[DFT-r2SCAN] IrNi₂Cu₂Al₅ [P4mm, no. 99]: computed VBM–CBM gap = 0.0 eV